compound & space group & theory & result \\
\hline
CsH$_2$TeCl$_8$ & No. 2 & r2SCAN+rVV10 & nearest neighbours (H–Cl) 1.30 Å; nearest neighbours (Te–Cl) 2.44 Å; nearest neighbours (Cs–Cl) 3.59 Å \\
U$_3$MnK$_2$O$_{11}$ & No. 167 & r2SCAN+U & nearest neighbours (U–O) 1.91 Å; nearest neighbours (Mn–O) 2.20 Å; nearest neighbours (K–O) 2.80 Å \\
C$_{22}$H$_{14}$Cl$_2$F$_4$N$_6$O$_2$Zn & No. 5 & r2SCAN+rVV10 & nearest neighbours (N–H) 1.02 Å; nearest neighbours (C–H) 1.08 Å; nearest neighbours (C–O) 1.22 Å; nearest neighbours (C–N) 1.32 Å; nearest neighbours (C–F) 1.35 Å; nearest neighbours (Zn–N) 2.05 Å \\
In$_3$AuPd$_{12}$ & No. 123 & DFT (r2SCAN) & nearest neighbours (Pd–Au) 2.80 Å; nearest neighbours (Pd–Pd) 2.80 Å; nearest neighbours (Pd–In) 2.81 Å \\
LiAg2IBr2 & Cmc21 & r2SCAN+rVV10 & nearest neighbours (Li–Br) 2.48 Å; nearest neighbours (Ag–Br) 2.68 Å; nearest neighbours (Li–I) 2.74 Å \\
Cu$_3$Sr & No. 166 & DFT (r2SCAN) & nearest neighbours (Cu–Cu) 2.44 Å; nearest neighbours (Sr–Cu) 2.97 Å \\
Ni$_4$SrGe$_4$ & No. 87 & DFT (r2SCAN) & nearest neighbours (Ni–Ge) 2.33 Å; nearest neighbours (Sr–Ni) 3.10 Å \\
UGeSe & No. 139 & DFT (r2SCAN) & nearest neighbours (Ge–Ge) 2.79 Å; nearest neighbours (U–Se) 2.95 Å \\